Simulation summary

Calculations on an O atom (of a hydroxyl; neighbours In at 2.07 Å (which has 6 O), In at 2.26 Å (6 O); H at 0.984 Å; 0.98 Å from the defect) at interstitial H (charge +1; as a hydroxyl; nearest metals Ga at 2.4 Å, In at 2.6 Å, In at 2.9 Å, In at 3.1 Å and In at 3.3 Å) in amorphous In-Ga-Zn-O (In:Ga:Zn = 10:1:1) (1 eV broadening, energy scale calibrated to ZnO's measured peak) with r2SCAN with half a core hole (remark: such values missed their lab check; a learned potential made the glass; includes a lasting rearrangement of the glass) yield a leading-edge position of the O K-edge XAS at σ_abs = 0.25 Mb of 532.76 eV, an O K-edge absorption centroid position in the 528–548 eV window of 539.92 eV, an energy position of peak 1 of 2 in the O K-edge X-ray absorption near-edge structure of 535.8 eV and a position of the 2nd of 2 oxygen K-edge absorption peaks of 541.1 eV.

Calculations on dissociative electron capture by gaseous InH3(PH3) to give InH2(PH3) + H⁻ with CCSD(T)//ωB97X-D3(BJ) (remark: not checked against measurements) yield a thermodynamic threshold energy at 0 K of 2.38 eV.

With r²SCAN, we obtain for an O atom (bonded to 3 Ga; 3.73 Å from the defect) at interstitial H (charge +1; as a hydroxyl; nearest metals Ga at 2.5 Å, Ga at 2.6 Å, Ga at 2.7 Å, In at 2.8 Å and Zn at 2.8 Å) in amorphous InGaZnO4 quenched at 270 K/ps (remark: not checked against measurements; a learned potential made the glass; without the cell's charged background, about 0.2 eV higher per unit of positive charge; with the core hole its sign may differ) an O 1s BE shift (initial state only) vs. mean O BE of the defect-free film of 0.86 eV and an O 1s binding energy shift in the initial-state approximation, relative to the same atom without the defect of 0.46 eV.

With r²SCAN, we obtain for a Ti atom (bonded to 6 N at 1.87 to 2.42 Å and 1 O at 2.10 Å; bonded to the added N; 0.3 Å outside the electrode's outer plane) at interstitial N (1.7 Å into the monoclinic HfO2(010) from the electrode's outer plane) in a stack of monoclinic HfO2(010) between TiN(001) electrodes with 3.7 more O per nm² (remark: one small model of the interface; includes a wider rearrangement of the stack) a topological (Bader) charge of Ti in the ground state of 2.01 e.

Calculations on the reaction O-H* + Ru(EtCp)2 → O-Ru(EtCp)* + EtCpH (Ru(EtCp)2 = bis(ethylcyclopentadienyl)ruthenium) at a full inhibitor layer of (dimethylamino)trimethylsilane (bound by SiMe3(NMe2) + H* → SiC3H9* + C2H7N; 3.0 per nm²) on hydroxylated (-111) surface of monoclinic ZrO2, with 4.5 bridging OH groups per nm² (1.33 nm² cell) with r2SCAN+rVV10 (remark: not checked against measurements; from a constrained structure, not a true saddle) yield a ΔE_TS (vs. separated reactants) of 5.45 eV, an activation energy E_a referenced to the adsorbed state of 6.04 eV and a change in transition-state energy on inhibition, inhibited minus uninhibited, most favourable site on each surface of 4.67 eV.

Calculations on Ga (single atom) / free-standing pristine 1L 1H-TaS2 (at the transition state for passing through) with rev-vdW-DF2 yield a deformation energy of the sheet of 5.28 eV.

With ωB97M-V//ωB97X-D3(BJ), we obtain for the gas-phase dissociation BMe(OiPr)⁺ → B(OiPr) + CH3⁺ (remark: not checked against measurements) a ΔE of dissociation at 0 K of 6.72 eV.

Calculations on O-deficient, Co-doped monoclinic Hf0.5Zr0.5O2 (P21/c), 3.12% of cation sites holding Co and 1.56% of O sites empty for charge neutrality (stress-free, one quasi-random Zr16Hf15CoO63 cell) with r2SCAN+rVV10 yield an effective coordination number of O of 3.4 and an average bond distance of O to its bonded neighbors of 2.131 Å.

With transition-state theory on r2SCAN+rVV10, we obtain for the etch step (*Si)2(*SiH)Si(OCH3) + HF(g) → (*Si)2SiF(OCH3) + *SiH2 (HF breaking the Si-Si dimer bond) on (2×1)-reconstructed Si(100) surface with each dimer atom capped by a single H (1.18 nm² cell) (remark: this method missed its lab check on barriers) a log10(r/s⁻¹) for barrier crossing per vacant site from the gas at 1 Torr and 25 °C of -14.4, a log10(r/s⁻¹) for barrier crossing per vacant site from the gas at 1 Torr and 250 °C of -6.9, a log10(r/s⁻¹) for barrier crossing per vacant site from the gas at 1 Torr and 600 °C of -2.8, a base-10 logarithm of the first-order rate constant in s⁻¹ for reaction of the adsorbed reactant at 25 °C of -12.3, a base-10 logarithm of the first-order rate constant in s⁻¹ for reaction of the adsorbed reactant at 250 °C of -1.6 and a base-10 logarithm of the first-order rate constant in s⁻¹ for reaction of the adsorbed reactant at 600 °C of 4.2.

Calculations on the gas-phase reaction SeH(vinyl) → Se + C2H4 with r2SCAN-D4//PBE0-D3(BJ) (remark: not checked against measurements) yield a reaction enthalpy change, ΔH_rxn (298 K) of 171.1 kJ mol⁻¹.

With HSE06, we obtain for a Ru-for-Ge substitution (Ru_Ge) in rutile germanium(IV) oxide (in its lowest form at each charge) (remark: the supercell may bias an open shell's anisotropy; not checked against measurements) a thermodynamic transition level ε(0/-1) relative to the valence band maximum at a hydrostatic volumetric strain of -1.5% of 2.966 eV, a thermodynamic transition level ε(0/-1) relative to the valence band maximum at a hydrostatic volumetric strain of +1.5% of 2.872 eV, a defect level E(0/-1) − E_v, (001) biaxial strain of -2% of 3.018 eV, a defect level E(0/-1) − E_v, (001) biaxial strain of +2% of 2.852 eV, an ε(0/-1) − E_VBM under [100] uniaxial stress at -1% strain of 2.935 eV and an ε(0/-1) − E_VBM under [100] uniaxial stress at +1% strain of 2.912 eV.

Calculations on the reaction O-H* + O-InMe2* → (O)2InMe* + CH4 (later ligand exchange; following O-H* + InMe3 → O-InMe2* + CH4; the grafted In is bonded to one O of the surface) on amorphous SiO2 with 4.1 OH/nm² (1.45 nm² cell) with r2SCAN+rVV10 (remark: one patch of a glass that a learned potential made) yield a Bader charge of the reacting In atom at the transition state of 1.61 e and a Bader charge of the reacting C atom at the transition state of -0.49 e.

Calculations on the gas-phase reaction B(vinyl)3 → B(vinyl)2 + vinyl with CCSD(T)//PBE0-D3(BJ) (remark: not checked against measurements) yield a BDE at 298 K of 458.4 kJ mol⁻¹.

Calculations on a surface Si atom (bonded to H, 4 Ni and Si; 0.1 Å below the adsorbate-free surface's top heavy atom) beside intact adsorbed SiH3Cl on bare (010) surface of NiSi (space group Pnma, b < a and b < c) (coverage 0.89 per nm²) with r2SCAN on r2SCAN+rVV10 geometries (remark: the thin slab distorts; the surface is metastable, as it has a lower form; partly dissociated, with a bond stretched by over 18%; at best metastable, as a reacted form is lower) yield a Q_Bader of Si (ground state) of 0.67 e and a Bader charge of Si with the core hole (hole charge included) of -0.17 e.

Calculations on In-substituted SrTiO3 perovskite (2 In replacing Ti, 1 O vacancy, 8-f.u. cell) (lowest arrangement found, stress-free, space group P1, pseudocubic axes a ≤ b ≤ c, single domain at 0 K and fixed strain) with PBEsol (remark: the same calculation in r2SCAN+rVV10 missed its lab check; the cell is polar, so this may be a frozen ferroelectric's response; omits the quantum motion that keeps real SrTiO3 non-polar) yield a secant permittivity along a between ±1 MV/cm of 104, a field-induced polarization along a at 1 MV/cm (stiffer sense) of 7.27 μC/cm2, a volumetric energy density on charging to 1 MV cm⁻¹ in the dielectrically stiffer sense along a of 3.17 J/cm³, an induced polarization along the a axis at 1 MV/cm for the softer field polarity of 11.04 μC/cm2 and an energy storage density at 1 MV/cm along the a axis, in the softer sense of 4.81 J/cm³.

Calculations on H at the asymmetric 60° grain boundary (-9 3 4)/(-5 -1 20) in C11b MoSi2 (lowest arrangement found, 3.32 solute atoms per nm²) with r2SCAN + Landauer transport (remark: this method missed its lab check on pure metals' clean boundaries; the solute changed the boundary's structure; sensitive to the cell, as the crystal has few channels) yield a ΔRA relative to the clean boundary of 11.2 fΩ m², an area-normalized resistance of 32.2 fΩ m², an electron reflection coefficient R (mean), (-9 3 4) side incidence of 78.7 %, an electron reflection coefficient R (mean), (-5 -1 20) side incidence of 81.9 % and a Landauer–Büttiker conductance per unit area of 0.02495 ×10¹⁵ S/m².

Calculations on Nb at the Mo/TiN coincidence phase boundary, (110) plane of Mo against the Ti-terminated (111) plane of TiN (most stable site, one solute atom per 0.98 nm², matched at 14:13 surface cells, rotated by 0.8°, TiN strained by 0.2% and -2.7%) with r²SCAN (remark: an idealized interface, with no sites tried inside the TiN) yield a closest Nb-Mo separation at the solute atom of 2.70 Å, an atoms-in-molecules (AIM) charge of the Nb solute atom of 0.69 e, a Hirshfeld-projected local moment on the Nb impurity atom of 0.00 Bohr magnetons and a Voronoi atomic volume of segregated Nb of 15.9 Å3.

With TASK on r2SCAN geometries, we obtain for Sb-substituted Si3Ge (P-4m2, 2.08% of Si atoms replaced, dopant density 7.5×10²⁰ cm⁻³) (ordered alloy, periodic array of neutral dopants, site beside 2 Si and 2 Ge, at the undoped r2SCAN lattice, site symmetry mm2, no spin-orbit coupling) (remark: the same calculation in HSE06 missed its lab check; another form is close in energy, and other methods may prefer it) a calculated ΔE_g on doping (host-like band edges) of -0.031 eV.

Calculations on the gas-phase reaction AlH2(SiH3) → AlH + SiH4 with ωB97M(2)//PBE0-D3(BJ) (remark: not checked against measurements) yield a reaction enthalpy change, ΔH_rxn (298 K) of 103.6 kJ mol⁻¹.

With PBE0-D3(BJ)//ωB97X-D3(BJ), we obtain for the gas-phase dissociative electron attachment e⁻ + SOCl2 → SCl2⁻ + O (remark: not checked against measurements) a thermodynamic threshold energy at 0 K of 2.28 eV.

With r2SCAN+rVV10, we obtain for the reaction Si-O + H2O → Si-OH + H-O of one molecule with one Si-O bond in porous organosilica glass (SiCOH) with Me/Si = 2/3 (simulation cell: Si27C18O45H54) (at one 1.63 Å bond picked for a low product, with the attacked Si bonded to 3 O and 1 C, and the leaving O to 2 Si at an angle of 160° to the bond, with the molecule beside it, before it reacts) (remark: the glass is a bond-switching model) a separation between the Si under attack and the departing O of 1.63 Å, an internuclear distance r between the attacked silicon and the oxygen of the attacking molecule of 3.48 Å, an O(molecule)–H(transferred) distance of 0.97 Å and a d(O_leaving–H_transferred) of 3.10 Å.

With r²SCAN, we obtain for an O atom (bonded to 3 Ga; 2.80 Å from the defect) at an O vacancy (charge 0; the missing O was bonded to 3 Ga; nearest metals Ga at 1.5 Å, Ga at 1.7 Å, Ga at 2.2 Å, Ga at 3.3 Å and Ga at 3.5 Å) in am-Ga2O3 (remark: not checked against measurements; a learned potential made the glass; with the core hole its sign may differ) an O 1s BE shift (initial state only) vs. mean O BE of the defect-free film of 0.56 eV and an O 1s binding energy shift in the initial-state approximation, relative to the same atom without the defect of 0.21 eV.

With r²SCAN, we obtain for an In atom (with a share of the trapped electrons; neighbours O at 2.10, 2.18, 2.21 and 2.37 Å; nearest metal Ga at 3.13 Å; 1.67 Å from the defect) at an O vacancy (charge 0; the missing O was bonded to 2 In, 1 Ga and 1 Zn; nearest metals In at 1.7 Å, Zn at 1.9 Å, In at 2.5 Å, Ga at 2.6 Å and Zn at 3.5 Å) in amorphous In-Ga-Zn oxide (In:Ga:Zn = 4:2:3) (remark: such values missed their lab check, which had only other elements; a learned potential made the glass; it may ionize in a larger cell) a ¹¹⁵In nuclear quadrupole coupling constant (C_Q) of -230 MHz and a η (EFG) of 0.78.

With optB88-vdW//rev-vdW-DF2, we obtain for the elementary step *Al(N(CH3)2) + *H → *Al + *HN(CH3)2 on the Al/Sc termination of Al3Sc(111) (remark: this method puts whole depositions too far uphill) a ΔE_r (each adsorbed species calculated separately) of 0.10 eV.

With r2SCAN on r2SCAN+rVV10 geometries, we obtain for one Kr atom in methylated silica glass (SiCOH) with three Si atoms per methyl group (simulation cell Si30C10O55H30) (at one cell's bottleneck, centred 1.52 Å from the nearest atom of the undisturbed glass, closest contact Kr to H 2.78 Å) (remark: not checked against measurements; the glass is a bond-switching model) an activation energy for permeation, from the gas phase to the top of the easiest path through the glass of 0.29 eV and a diffusion barrier (highest point on the lowest-barrier path through the glass, relative to the lowest-energy site) of 0.34 eV.

Calculations on gaseous AlH2(OtBu) (name: (tert-butoxo)dihydridoaluminium) with ωB97X-D3(BJ) yield a r(Al-H) (center to ligand) of 1.578 Å, a r(Al-O) of 1.689 Å, a θ_H-Al-H of 123 °, a smallest angle subtended at aluminum by its hydrogen and oxygen neighbours of 116 ° and a largest H–Al–O bond angle of 121 °.

With HSE06 (partly with r2SCAN force constants), we obtain for sphalerite zinc telluride a highest phonon frequency ν_max of 6.08 THz, a speed of sound of the slow TA branch averaged over all directions of 2.02 km/s, a fast S-wave velocity V_S1 averaged over propagation directions of 2.36 km/s and a directionally averaged longitudinal sound velocity of 3.86 km/s.

Calculations on ZrO2 (polar orthorhombic Pca2₁) doped with Sr on 9.38% of the cation sublattice and charge-balanced by vacancies on 4.69% of O sites (stress-free, one quasi-random Zr29Sr3O61 cell) with HSE06 (remark: not checked against measurements; the polar phase is strongly distorted) yield a cell length a of 5.287 Å, a unit-cell parameter b of 5.109 Å and a unit-cell dimension along the c axis of 5.166 Å.

Calculations on the fcc Cu(111) / CsCl-type OsAl(110) junction (listed from the bottom up, matched at 12:5 surface cells, strained by up to 1.7%, each crystal's close-packed rows turned from the last one's by 5°) with RPBE (remark: the same calculation in r2SCAN missed its lab check; an idealized interface) yield a Cu/OsAl work of adhesion, Cu lower and OsAl upper of 2.73 J m-2.

Calculations on gaseous ReCl4 (name: rhenium tetrachloride) with ωB97M-V without VV10//ωB97X-D3(BJ) (remark: not checked against measurements) yield an isotropic static electronic polarizability of 15.1 Å3.

Calculations on the surface reaction MoI2(ads) + H(ads) → MoI(ads) + HI(ads) on Mo(111) with RPBE//rev-vdW-DF2 (remark: a much lower path may exist; no saddle was found on the path) yield an E_max(proposed path) − ΣE(separately adsorbed reactants) of 2.83 eV.

Calculations on Lu-doped wurtzite GaN with Lu on 25% of cation sites (stress-free, one quasi-random Ga36Lu12N48 cell) with HSE06 (remark: this method missed its lab check) yield a calculated E_g (counting any defect levels) of 3.16 eV.